DFT results

formula; symmetry; case; theory; remark; result
Cd2Zn3S5; Cm; P substituting for S (next to 4 Zn), 1 in 15; r2SCAN; -; theoretical gap between filled and empty levels 0.000 eV
Pd13Tl9; No. 164; neutral Pd-site vacancy (site 3 of 4), periodic cell with 44 atoms; PBEsol; -; density of states within about 0.4 eV of the Fermi level 0.383 states/eV per atom
Ti2MnFe; Fm-3m; neutral Fe-on-Mn antisite, 32-atom cell, from the pure elements; PBEsol; -; formation energy -0.41 eV
Pt2SSe2Te; P21; sheet, 2 layers; HSE06; -; electron effective mass 0.62 m_e
Ba2HfO4; No. 139; -; PBEsol; -; theoretical band gap 3.36 eV
YInSe2; No. 160; (11-20) slab, slab thickness = 8.1 Å; HSE06; -; ionization potential 4.86 eV
Sc2AsTe; No. 166; (10-10) slab, slab thickness = 11.3 Å; r2SCAN; -; density of states within about 0.2 eV of the Fermi level 0.522 states/eV per atom
Y2CoIr2Rh; No. 12; -; LDA; -; "density of states within about 0.4 eV of the Fermi level 0.912 states/eV per atom; energy of mixing from Y2Ir3Rh and Y2Co3Rh in the R-3m structure -36.99 meV/atom"
GaAl6As7; No. 119; neutral As-site vacancy (site 1 of 4), periodic cell with 28 atoms; LDA; -; "theoretical widest gap near the Fermi level 0.280 eV; theoretical gap between filled and empty levels 0.000 eV"
WMoS2Se2; C2/m; sheet, 1 layer; rVV10; doubtful; electron affinity 3.76 eV
H6Cu3NiO6Cl2; No. 166; neutral Cu-site vacancy, periodic cell with 36 atoms; r²SCAN+rVV10; -; "net spin moment of the cell 7 μB; largest spin moment on one atom 0.973 μB"
Sr2Ta2O7; No. 12; (110) slab, slab thickness = 5.6 Å; HSE12s+SOC; doubtful: it includes the strain energy of another functional's geometry; surface energy 0.66 J/m2